Calculated properties

trigonal Pd-Ni compound PdNi2 (P-3m1, No. 164) | DFT-PBE | net moment: 0.56 μB/atom